We ran r2SCAN+rVV10 on amorphous Sb20As13Se56S11 (remark: a learned potential made the glass) and found that its density is 4.674 g cm⁻³, its Young's modulus of elasticity is 17.9 GPa, its avg. bond length is 2.522 Å and its formation energy per atom is -0.0815 eV per atom.
We ran r2SCAN+rVV10 on amorphous As45Te55 (remark: a learned potential made the glass) and found that its density is 5.372 g cm⁻³, its Young's modulus of elasticity is 19.3 GPa, its average number of nearest neighbors per atom is 2.50, its avg. bond length is 2.643 Å and its formation energy per atom is 0.118 eV per atom.
We ran r2SCAN+rVV10 on amorphous Ge20As30Te50 (remark: a learned potential made the glass) and found that its density is 5.283 g cm⁻³, its Young's modulus of elasticity is 23.1 GPa, its average number of nearest neighbors per atom is 2.73, its avg. bond length is 2.609 Å and its formation energy per atom is 0.0764 eV per atom.
We ran r2SCAN+rVV10 on amorphous Ge25Te60S15 (remark: a learned potential made the glass) and found that its density is 4.960 g cm⁻³, its Young's modulus of elasticity is 19.8 GPa, its average number of nearest neighbors per atom is 2.56, its avg. bond length is 2.582 Å and its formation energy per atom is -0.0118 eV per atom.